First-principles data

According to DFT-HSE06, CsNa2Ag3Sb2 (space group R-3m) has a calculated band gap of 1.0 eV. At the PBE0 level, sodium cyanate (space group R3m) shows a calculated least direct gap of 6.88 eV and a density of 1.87 g/cm³. In the lab, it shows a density of 1.937 g/cm³ (F5_1 type). At the DFT-r2SCAN level, ThAuSn (space group P63mc) shows a density of 12.01 g/cm³, an energy above competing phases of 74 meV/atom, a cohesive energy of 4.88 eV/atom and a states at Fermi level of 0.64 per eV per atom. At the DD-r2SCANH with spin-orbit coupling level, rhodium tribromide (space group C2/m) shows an excess of the least direct gap over the band gap by DD-r2SCANH of 0.11 eV.